Calculations on the aqueous conversion of [YF(OH)(H2O)6]⁺ (dodecahedral, singlet) to [YF(OH)(H2O)4]⁺ (octahedral, singlet) (balanced by liquid water) with r2SCAN-D4/SMD//B3LYP-D4 with no outer waters (remark: not checked against measurements) yield a change in standard Gibbs free energy at 25 °C of 5.0 kJ mol⁻¹.
With PBE0-D3(BJ)/SMD//B3LYP-D4 with no outer waters, we obtain for the aqueous conversion of [Sn(C2H8N2)(H2O)2]²⁺ (distorted seesaw, singlet, ligand bound by 2 amine N) to [Sn(C2H9N2)(OH)(H2O)2]²⁺ (seesaw, singlet, ligand bound by 1 amine N, protonated at amine N) (balanced by liquid water; ligand, in any protonation state: ethylenediamine) (remark: not checked against measurements) a change in standard Gibbs free energy at 25 °C of 11.5 kJ mol⁻¹.
Calculations on the aqueous conversion of [Cu(C2H6O2)(H2O)5]²⁺ (octahedral, doublet, ligand bound by 1 alcohol OH, protonated at alcohol O and coordinated alcohol O) to [Cu(C2H6O2)(H2O)4]²⁺ (square pyramidal, doublet, ligand bound by 1 alcohol OH, protonated at alcohol O and coordinated alcohol O) (balanced by liquid water; ligand, in any protonation state: ethylene glycol) with ωB97M-V/SMD//B3LYP-D4 with no outer waters (remark: not checked against measurements) yield a change in standard Gibbs free energy at 25 °C of 12.9 kJ mol⁻¹.
With PBE0-D3(BJ)/SMD//B3LYP-D4 with no outer waters, we obtain for the aqueous conversion of [TiO(H3SiO4)(OH)2]⁻ (tetrahedral, singlet, ligand bound by 1 O, protonated at O ×3) to [Ti(H3SiO4)(OH)4]⁻ (trigonal bipyramidal, singlet, ligand bound by 1 O, protonated at O ×3) (balanced by liquid water; ligand, in any protonation state: silicate) (remark: not checked against measurements) a change in standard Gibbs free energy at 25 °C of 19.0 kJ mol⁻¹.
Calculations on the aqueous conversion of [Ag(CN)(H2O)2] (distorted T-shaped, singlet, ligand bound by 1 C) to [Ag(CN)(H2O)] (linear, singlet, ligand bound by 1 C) (balanced by liquid water; ligand, in any protonation state: cyanide) with PBE0-D3(BJ)/SMD//B3LYP-D4 with no outer waters (remark: not checked against measurements) yield a change in standard Gibbs free energy at 25 °C of -7.1 kJ mol⁻¹.
With ωB97M-V/SMD//B3LYP-D4 with 12 explicit outer waters and a learned potential's vibrations, we obtain for the aqueous conversion of [CeCl2(H2O)6]²⁺ (square antiprismatic, singlet) to [CeCl2(H2O)6]²⁺ (dodecahedral, singlet) (remark: not checked against measurements; unsure by about 10 kJ/mol) a change in standard Gibbs free energy at 25 °C of 12.0 kJ mol⁻¹.
Calculations on the aqueous conversion of [Ba(C4H4O6)(H2O)7] (distorted bicapped square antiprismatic, singlet, ligand bound by 2 alcohol OH and 1 carboxyl O, protonated at coordinated alcohol O ×2) to [Ba(C4H4O6)(H2O)5] (dodecahedral, singlet, ligand bound by 2 alcohol OH and 1 carboxyl O, protonated at coordinated alcohol O ×2) (balanced by liquid water; ligand, in any protonation state: L-tartrate) with r2SCAN-D4/SMD//B3LYP-D4 with no outer waters (remark: not checked against measurements) yield a change in standard Gibbs free energy at 25 °C of -15.0 kJ mol⁻¹.
With ωB97M-V/SMD//B3LYP-D4 with no outer waters, we obtain for the aqueous conversion of [Ce(HO2)3(H2O)4]⁺ (roughly bicapped square antiprismatic, singlet, ligand bound by 3 O and 3 OH, protonated at coordinated O ×3) to [Ce(HO2)3(H2O)3]⁺ (tricapped trigonal prismatic, singlet, ligand bound by 3 O and 3 OH, protonated at coordinated O ×3) (balanced by liquid water; ligand, in any protonation state: peroxide) (remark: not checked against measurements) a change in standard Gibbs free energy at 25 °C of 1.9 kJ mol⁻¹.
With r2SCAN-D4/SMD//B3LYP-D4 with no outer waters, we obtain for the aqueous conversion of [Ga(C2H4NO2)(H2O)4]²⁺ (octahedral, singlet, ligand bound by 1 O on N and 1 carbonyl O, protonated at amide N) to [Ga(C2H5NO2)(OH)(H2O)4]²⁺ (octahedral, singlet, ligand bound by 1 carbonyl O, protonated at O on N and amide N) (balanced by liquid water; ligand, in any protonation state: acetohydroxamate) (remark: not checked against measurements) a change in standard Gibbs free energy at 25 °C of 27.6 kJ mol⁻¹.